First-principles data

r²SCAN predicts that MgZrPdCd in F-43m has a lowest Γ-point phonon frequency excluding acoustic modes (imaginary reported as negative) of 86.12 1/cm.